Calculated properties

Hf5VRu4 [P4/mmm], (110) surface, 6.8 Å film
functional: GGA-PBEsol
remark: doubtful
E_vac − E_F: 4.42 eV

Nb5Se4 [I4/m], Br substituting for Se, 1 in 12
functional: r²SCAN
electronic density of states near the Fermi level (within about 0.4 eV): 0.536 states/eV per atom

CaMgGa2Al [I-4m2], (100) surface, 8.5 Å film
functional: r²SCAN
E_vac − E_F: 3.83 eV

ZrRb2Cl2I4 (001) surface [C2/m, #12], 12.8 Å thick layer
functional: GGA-PBEsol
specific surface energy: 0.06 J m-2

Pd9Al2Bi [P4/mmm], Sn substituting for Bi, 1 in 4
functional: GGA-PBEsol
electronic density of states near the Fermi level (within about 0.4 eV): 0.567 states/eV per atom

Zn2BaSb2 (11-20) surface [P-3m1, #164], 4.5 Å thick layer
functional: HSE
conduction band minimum below the vacuum level: 2.49 eV

Ni3CuAl2 [P4/mmm], (110) surface, 8.2 Å film
functional: MS-B86bl
remark: doubtful: it includes the strain energy of another functional's geometry
specific surface energy: 1.75 J m-2

CuAu4Pd3 (010) surface [C2/m, #12], 4.0 Å thick layer
functional: r²SCAN
specific surface energy: 1.42 J m-2

AuPd4Sn [Pm]
functional: HSE
cell volume per atom: 16.2 Å³/atom

CuCoTi2 [Fm-3m, #225], cadmium-on-copper substitution, 1 out of 8
functional: HSE
ΔE_sub: 1.19 eV

ScCaB4 (11-20) surface [P6/mmm, #191], 6.3 Å thick layer
functional: HSE
remark: doubtful: it includes the strain energy of another functional's geometry
specific surface energy: 2.20 J m-2

Mo2WTa2Si3 [C2/c, #15]
functional: TM
electronic density of states near the Fermi level (within about 0.4 eV): 0.492 states/eV per atom

Ni2Co4Ir (11-20) surface [R3m, #160], 5.1 Å thick layer
functional: r²SCAN
magnetization M: 1.50 μ_B/atom

TaSe4 [C2/c, #15], neutral selenium on the tantalum site, 30-site supercell
functional: HSE
electronic density of states near the Fermi level (within about 0.4 eV): 0.200 states/eV per atom

AgPd14Cr [P4/mmm, #123], nickel-on-palladium substitution (site 1 of 5), 1 out of 28
functional: r²SCAN
cell length a: 5.533 Å
unit-cell edge length c: 7.796 Å
average distance from the impurity site to the 12 nearest atoms: 2.724 Å
atomic volume change ΔΩ/Ω_0: -0.651 %

Ga6Ir4Y, thin (001)-oriented layer, thickness: approx. 9 Å, indexing: ordered cell
functional: DFT-LDA
E_vac − E_F: 4.93 eV